1. β-gallia (space group C2/m), Ca–F defect pair (Ca_Ga–F_O), q = +1, S = 1/2, O site (3 Ga neighbors, d_avg = 1.91 Å) and Ga site (6 O neighbors, d_avg = 2.00 Å), point group ~C1: DD-PBE0 on HSE06 geometries net spin on all the Ca atoms 0.00 electrons, net spin on all the F atoms 0.00 electrons, net spin on all the Ga atoms -0.01 electrons, net spin on all the O atoms 1.02 electrons
2. cubic yttrium(III) oxide, Ca–Hf defect pair (Ca_Y–Hf_Y), q = +1, S = 1/2, 6-fold and 6-fold coordinated Y sites with mean O–Y distances of 2.28 and 2.28 Å, approximate C1 symmetry: DD-PBE0 on HSE06 geometries net spin on all the Ca atoms 0.00 electrons, net spin on all the Hf atoms 0.00 electrons, net spin on all the O atoms 1.02 electrons, net spin on all the Y atoms -0.02 electrons
3. baddeleyite-type hafnium dioxide, Ca–Nb defect pair (Ca_Hf–Nb_Hf), charge state -2, total spin 1/2, approximate point group C1: HSE06 net spin on all the Ca atoms 0.00 electrons, net spin on all the Hf atoms 0.04 electrons, net spin on all the Nb atoms 0.76 electrons, net spin on all the O atoms 0.20 electrons
4. hexagonal gallium(III) nitride, Ca–In defect pair (Ca_Ga–In_Ga), charge state 0, total spin 1/2, approximate point group C1: HSE06 net spin on all the Ca atoms 0.04 electrons, net spin on all the Ga atoms -0.02 electrons, net spin on all the In atoms 0.00 electrons, net spin on all the N atoms 0.98 electrons